{"compound": "4H-SiC (P63mc) with Cd on 1.56% of the C sites (7.6×10²⁰ cm⁻³)", "system": "periodic array of neutral dopants, site beside 4 Si (hexagonal), at the undoped r2SCAN lattice, site symmetry 3m, no spin-orbit coupling", "method": "LAK on r²SCAN geometries", "remark": "not checked against measurements", "Cd character of the CBM [%]": 3.3, "CB edge exchange splitting (minority spin minus majority spin) [eV]": 0.041}